Calculated properties

We ran HSE06 on r2SCAN geometries on SnO2:Mo (P42/mnm, 6.25% of the Sn sublattice, [Mo] = 1.7×10²¹ cm⁻³) (periodically repeated neutral dopants, lattice constants fixed at the undoped r2SCAN values, no SOC) (remark: not checked against measurements) and found that its mean energy of the majority-spin Mo d level in the conduction band (above the valence band edge) is 4.26 eV, its bottom of the majority-spin Mo d level in the conduction band (above the valence band edge) is 4.16 eV, its top of the majority-spin Mo d level in the conduction band (above the valence band edge) is 4.35 eV, its filling of the majority-spin Mo d level in the conduction band is 0.0 % and its share on Mo of the majority-spin Mo d level in the conduction band is 60 %.